Simulation summary

α-cristobalite SiO2(101) surface with 4.9 single silanols/nm², etch step (*O)3SiCl + HCl(g) + H2O(g) → (*O)2SiCl2 + *OH + H2O(g) (HCl breaking the Si-O back bond, with H2O as the proton's relay), 1.63 nm² cell by transition-state theory on HSE06-D3(BJ)//r2SCAN+rVV10 with a CCSD(T) cluster correction (remark: r2SCAN+rVV10 missed its lab check on barriers; a higher saddle may lie on the way; a lower path may exist; a proton is already shared or passed in the adsorbed state) → log10 of the rate constant of crossing the barrier in s⁻¹ (from the adsorbed state, 25 °C) -24.4, log10 of the rate constant of crossing the barrier in s⁻¹ (from the adsorbed state, 250 °C) -8.1, log10 of the rate constant of crossing the barrier in s⁻¹ (from the adsorbed state, 600 °C) 0.7
Si(110) with H termination away from the reaction site, reaction Cl* + H* → HCl(g) (recombinative desorption) at two top atoms that face each other across a trough (Si-Cl and Si-H), 1.25 nm² cell by transition-state theory on rev-vdW-DF2//r2SCAN+rVV10 (remark: r2SCAN+rVV10 missed its lab check on barriers; the products lie above the transition state) → log10 of the rate constant of crossing the barrier in s⁻¹ (400 °C) -6.0, log10 of the rate constant of crossing the barrier in s⁻¹ (600 °C) -1.4, log10 of the rate constant of crossing the barrier in s⁻¹ (800 °C) 1.5, log10 of the rate constant of crossing the barrier in s⁻¹ (1000 °C) 3.5
hydroxylated wurtzite ZnO(10-10), with 3.0 terminal OH, 3.0 bridging OH and 3.0 H2O per nm², reaction O-H* + AlCl3 → O-AlCl2* + HCl (first ligand exchange), 1.34 nm² cell by transition-state theory on ωB97M-V//r2SCAN+rVV10 (remark: r2SCAN+rVV10 missed its lab check on barriers; other bonds change too; the products lie above the transition state) → log10 of the rate constant of crossing the barrier in s⁻¹ (from an intermediate, 100 °C) 3.8, log10 of the rate constant of crossing the barrier in s⁻¹ (from an intermediate, 200 °C) 5.9, log10 of the rate constant of crossing the barrier in s⁻¹ (from an intermediate, 300 °C) 7.2, log10 of the rate constant of crossing the barrier in s⁻¹ (from an intermediate, 400 °C) 8.2
otherwise H-terminated Ge(001)-(2×1), reaction PH2* + H* → PH* + H2(g) (elimination from an adsorbed fragment; the group's H leaves with the other site's H) at neighbouring atoms of two dimers in one row (Ge-PH2 and Ge-H), 2.56 nm² cell by transition-state theory on HSE06-D3(BJ)//r2SCAN+rVV10 (remark: not checked against measurements; a spin crossing wasn't calculated) → log10 of the rate constant of crossing the barrier in s⁻¹ (300 °C) -3.5, log10 of the rate constant of crossing the barrier in s⁻¹ (400 °C) -0.7, log10 of the rate constant of crossing the barrier in s⁻¹ (500 °C) 1.3
(0001) surface of β-Si3N4 covered with NH2 (6.0 nm⁻²) and NH (6.0 nm⁻²), reaction N-Ti(NMe2)3* + N2H4 → N-Ti(NMe2)2(NHNH2)* + HNMe2 (co-reactant's ligand exchange; following N-H* + Ti(NMe2)4 → N-Ti(NMe2)3* + HNMe2; the grafted Ti is bonded to one NH of the surface), 1.50 nm² cell by transition-state theory on rev-vdW-DF2//r2SCAN+rVV10 (remark: r2SCAN+rVV10 missed its lab check on barriers) → log10 of the rate constant of crossing the barrier in s⁻¹ (from the adsorbed state, 300 °C) 6.2, log10 of the rate constant of crossing the barrier in s⁻¹ (from the adsorbed state, 400 °C) 7.3
NH-terminated TiN(111) with NH at every N site of the next layer, reaction N-H* + Ti(OiPr)4 → N-Ti(OiPr)3* + iPrOH (first ligand exchange), 0.93 nm² cell by transition-state theory on rev-vdW-DF2//r2SCAN+rVV10 (remark: r2SCAN+rVV10 missed its lab check on barriers; a higher saddle may lie on the way; crowded by its periodic images; the products lie above the transition state) → log10 of the rate constant of crossing the barrier in s⁻¹ (from the adsorbed state, 100 °C) 2.1, log10 of the rate constant of crossing the barrier in s⁻¹ (from the adsorbed state, 200 °C) 4.3, log10 of the rate constant of crossing the barrier in s⁻¹ (from the adsorbed state, 300 °C) 5.8, log10 of the rate constant of crossing the barrier in s⁻¹ (from the adsorbed state, 400 °C) 6.8
hydroxylated monoclinic HfO2(-111) with 2.3 terminal and 2.3 bridging OH/nm², reaction O-H* + O-Zr(NMe2)3* → (O)2Zr(NMe2)2* + HNMe2 (later ligand exchange; following O-H* + Zr(NMe2)4 → O-Zr(NMe2)3* + HNMe2; the grafted Zr is bonded to two O of the surface), 1.31 nm² cell by transition-state theory on HSE06-D3(BJ)//r2SCAN+rVV10 (remark: r2SCAN+rVV10 missed its lab check on barriers; the products lie above the transition state) → log10 of the rate constant of crossing the barrier in s⁻¹ (100 °C) -3.7, log10 of the rate constant of crossing the barrier in s⁻¹ (200 °C) -0.4, log10 of the rate constant of crossing the barrier in s⁻¹ (300 °C) 1.8, log10 of the rate constant of crossing the barrier in s⁻¹ (400 °C) 3.4